Calculated properties

Ta5NbRu2 in I4/mmm / PBEsol / incompressibility: 240 GPa
SrSnS₂ in Pm / PBEsol / incompressibility: 45 GPa
GaAs in P6₃/mmc / PBEsol / incompressibility: 80 GPa [expt.: GaAs (phase not stated): bulk modulus 76.9 GPa (77 K)]
ScRuNiIn in F4̄3m / PBEsol / incompressibility: 155 GPa
HgMg₃Se₄ in P4̄3m / PBEsol / incompressibility: 48 GPa
Ta₂CoAl₃ in R3̄m / PBEsol / incompressibility: 184 GPa
Ca₂Ir in Fm3̄m / PET-OMAD-S (machine-learned potential) / incompressibility: 52 GPa
AgAuSn₄ in P4/mmm / PET-OMat-S (machine-learned potential) / incompressibility: 51 GPa